Calculated properties

TlCrOF3 (P21) by PBE+U -> largest local spin magnetic moment μ_spin 2.370 μB
monoclinic MgCoO2 (Cm, No. 8) by PBE (remark: not the ground state) -> largest local spin magnetic moment μ_spin 2.352 μB
cubic Ta6Co16GeSi6 (Fm-3m, No. 225) by PBE -> largest local spin magnetic moment μ_spin 0.000 μB
rhombohedral V3MoO6 (R3, No. 146), uniaxial [0001] strain of +2.4% by AM05 -> largest local spin magnetic moment μ_spin 1.270 μB
GdH3O3 (P63/m) by r²SCAN -> largest local spin magnetic moment μ_spin 6.763 μB
tetragonal La2RuAlO6 (P4/mmm, No. 123), under an applied pressure of 4 GPa by PBEsol (remark: doubtful) -> largest local spin magnetic moment μ_spin 0.401 μB
tetragonal Na5CoSO2 (P4/mmm, No. 123) by PBEsol -> largest local spin magnetic moment μ_spin 1.830 μB
cubic potassium hexafluoromolybdate(III) (Fm-3m, No. 225), under an applied pressure of 15 GPa by rSCAN -> largest local spin magnetic moment μ_spin 2.577 μB
cubic Fe2RhO4 (Fd-3m, No. 227) by r²SCAN -> largest local spin magnetic moment μ_spin 3.980 μB
triclinic K2Fe3Ge5O14 (P-1, No. 2) by PBE+U -> largest local spin magnetic moment μ_spin 3.740 μB
vanadium ditelluride, isolated sheet, in-plane strain: +1%, biaxial by HSE06 (remark: doubtful) -> largest local spin magnetic moment μ_spin 1.764 μB
monoclinic Rb2LiCo3F12 (C2/m, No. 12) by r²SCAN -> largest local spin magnetic moment μ_spin 3.220 μB
monoclinic Li4Ag2Mn2O7 (C2, No. 5) by r²SCAN -> largest local spin magnetic moment μ_spin 3.800 μB
rhombohedral CePb2TaO6 (R3, No. 146) by HSEsol -> largest local spin magnetic moment μ_spin 0.972 μB
trigonal YCr3ZnO8 (P3m1, No. 156) by PBE+U -> largest local spin magnetic moment μ_spin 2.650 μB
monoclinic Cu2Ta2O7 (C2, No. 5) by LDA+U -> largest local spin magnetic moment μ_spin 0.710 μB
orthorhombic Mn4SeTe3 (Pmm2, No. 25), under +5.4% shear between [100] and [001] by rev-vdW-DF2 -> largest local spin magnetic moment μ_spin 3.563 μB, ΔE vs. the undeformed cell 2.838 meV per atom, shear stress τ 0.673 GPa
K2MnF4 (I4/mmm), +1% biaxial strain in the (001) plane by PBE+U -> largest local spin magnetic moment μ_spin 4.614 μB [experiment: unstrained K2MnF4 (tetragonal, I4/mmm): ordered moment = 4.5 μB (for Mn, neutron diffraction)]
rhombohedral Cd3Pr (R-3m, No. 166) by PBE -> largest local spin magnetic moment μ_spin 2.166 μB
orthorhombic Sc4Co4Zn3In (Amm2, No. 38) by PBE -> largest local spin magnetic moment μ_spin 1.190 μB
tetragonal perovskite SRO (I4/mcm, No. 140) by PBE (remark: doubtful) -> largest local spin magnetic moment μ_spin 1.270 μB [experiment: SrRuO3 (perovskite, Pnma): ordered moment = 1.4 μB (for Ru, neutron diffraction)]
hexagonal Ba2FeTe3 (P-6, No. 174) by PBEsol -> largest local spin magnetic moment μ_spin 3.220 μB
K14MnNiO9 (P3) by PBE+U -> largest local spin magnetic moment μ_spin 4.530 μB
orthorhombic CrGaS2Br2 (Pmm2, No. 25) by r²SCAN -> largest local spin magnetic moment μ_spin 2.794 μB
GeCrTe3, isolated sheet by HSEsol -> largest local spin magnetic moment μ_spin 3.265 μB
Y2Fe3Co4C3 (P6/mmm) by PBE -> largest local spin magnetic moment μ_spin 1.650 μB
monoclinic Na2LiFeF6 (P2_1/c, No. 14) by r²SCAN -> largest local spin magnetic moment μ_spin 4.280 μB
rhombohedral PbFe2HfO6 (R3, No. 146) by TPSS -> largest local spin magnetic moment μ_spin 3.771 μB
CrN (I4/mmm), +2.4% biaxial strain in the (001) plane, other dimensions held by PW91 -> largest local spin magnetic moment μ_spin 2.092 μB [experiment: unstrained CrN (phase not stated): ordered moment = 2.36 μB (for Cr, 4.2 K, low-temperature distorted phase, neutron diffraction)]
MnBi2Te4, isolated sheet, in-plane strain: -0.8%, biaxial by PBE+U -> largest local spin magnetic moment μ_spin 4.492 μB
hexagonal nickel(II) oxide (P6_3/mmc, No. 194) by PBE -> largest local spin magnetic moment μ_spin 1.329 μB [experiment: NiO (Fm-3m): ordered moment = 1.93 μB (for Ni)]
Na2Cu2WO6 (C2/m) by r²SCAN+rVV10 -> largest local spin magnetic moment μ_spin 0.636 μB